Computed values

## ferroelectric orthorhombic HfO<sub>2</sub>, substitutional Zr impurity at the Hf site, charge -1, spin 1/2, about C1 symmetry, nucleus: Zr with 7 O at 2.10 to 2.29 Å, part of the defect and with the most spin
PBEsol on HSE06 geometries results
remark: the electron may be partly the host's own
site spin magnetisation (Voronoi-cell integration): 0.363 electrons

## 4H-SiC (P63mc), P on C's site next to vanadium (V, which isn't a vacancy) on Si's site, 4H polytype, charge +1, spin 1/2, on the quasi-cubic site of C and the quasi-cubic site of Si, about Cs symmetry, nucleus: Si with 3 C at 1.86 to 1.87 Å and 1 P at 2.17 Å, 3.76 Å from the atom with the most spin, mean of 2 alike
r2SCAN on HSE06 geometries results
site spin magnetisation (Voronoi-cell integration): 0.008 electrons